Simulation summary

| Formula | Space group | Case | Functional | Substitution energy [eV] |
|---|---|---|---|---|
| ScZrP2 | R-3m, #166 | Hf replacing Zr (HfZr), 1 of 7 replaced | PET-OMat-S (machine-learned potential) | 0.17 |